{"compound": "Bi2 Er1 I1 O4", "space_group": "No. 123", "system": "n-type conduction", "method": "HSE06", "Seebeck coefficient at 900 K (doping 1e+18 per cm³) [μV/K]": -459, "Seebeck coefficient at 900 K (doping 1e+19 per cm³) [μV/K]": -266, "Seebeck coefficient at 900 K (doping 1e+20 per cm³) [μV/K]": -104}
{"compound": "Cs2 S4 Zn3", "space_group": "No. 72", "system": "p-type carriers", "method": "HSE06 + SOC", "Seebeck coefficient at 900 K (doping 1e+18 per cm³) [μV/K]": 778, "Seebeck coefficient at 900 K (doping 1e+19 per cm³) [μV/K]": 579, "Seebeck coefficient at 900 K (doping 1e+20 per cm³) [μV/K]": 382, "Seebeck coefficient at 900 K (doping 1e+21 per cm³) [μV/K]": 194}
{"compound": "Dy1 In1 Mg1", "space_group": "No. 189", "system": "n-type conduction", "method": "HSE06", "Seebeck coefficient at 900 K (doping 1e+18 per cm³) [μV/K]": -26, "Seebeck coefficient at 900 K (doping 1e+19 per cm³) [μV/K]": -27, "Seebeck coefficient at 900 K (doping 1e+20 per cm³) [μV/K]": -28, "Seebeck coefficient at 900 K (doping 1e+21 per cm³) [μV/K]": -34}
{"compound": "As2 Ba1 O7 Zn1", "space_group": "No. 14", "system": "n-type conduction", "method": "HSE06 + SOC", "Seebeck coefficient at 900 K (doping 1e+18 per cm³) [μV/K]": -532, "Seebeck coefficient at 900 K (doping 1e+19 per cm³) [μV/K]": -335, "Seebeck coefficient at 900 K (doping 1e+20 per cm³) [μV/K]": -153}
{"compound": "BaMgGe", "space_group": "P4/nmm", "system": "holes", "method": "HSE06 + SOC", "Seebeck coefficient at 900 K (doping 1e+18 per cm³) [μV/K]": 32, "Seebeck coefficient at 900 K (doping 1e+19 per cm³) [μV/K]": 33, "Seebeck coefficient at 900 K (doping 1e+20 per cm³) [μV/K]": 42, "Seebeck coefficient at 900 K (doping 1e+21 per cm³) [μV/K]": 46}
{"compound": "Bi2 Mg1 S4", "space_group": "No. 12", "system": "p-type carriers", "method": "HSE06 + SOC", "Seebeck coefficient at 900 K (doping 1e+18 per cm³) [μV/K]": 725, "Seebeck coefficient at 900 K (doping 1e+19 per cm³) [μV/K]": 527, "Seebeck coefficient at 900 K (doping 1e+20 per cm³) [μV/K]": 330, "Seebeck coefficient at 900 K (doping 1e+21 per cm³) [μV/K]": 148}
{"compound": "As4 Hf1 Pd4 Ti1 Zr1", "space_group": "No. 6", "system": "p-type carriers", "method": "HSE06 + SOC", "Seebeck coefficient at 900 K (doping 1e+18 per cm³) [μV/K]": 11, "Seebeck coefficient at 900 K (doping 1e+19 per cm³) [μV/K]": 12, "Seebeck coefficient at 900 K (doping 1e+20 per cm³) [μV/K]": 19, "Seebeck coefficient at 900 K (doping 1e+21 per cm³) [μV/K]": 53}
{"compound": "Li2 Nb1 O3", "space_group": "No. 12", "system": "p-type carriers", "method": "r2SCAN + SOC", "remark": "The undoped crystal's own electrons and holes change the coefficient by 10 μV/K or more up to 10¹⁸ per cm³ at 600 K and up to 10¹⁹ at 900 K, and the second set's often at heavier doping and lower temperature too. Those values hang on the gap, and on giving electrons and holes the same relaxation time. r2SCAN usually makes a gap too narrow. HSE06 gives these bands a gap of 1.64 eV", "Seebeck coefficient at 900 K (doping 1e+18 per cm³) [μV/K]": 27, "Seebeck coefficient at 900 K (doping 1e+19 per cm³) [μV/K]": 318, "Seebeck coefficient at 900 K (doping 1e+20 per cm³) [μV/K]": 380, "Seebeck coefficient at 900 K (doping 1e+21 per cm³) [μV/K]": 194}